DFT results

* Cd2Ge2AsP3 (C2): mBJ calculated minimum direct energy gap 1.435 eV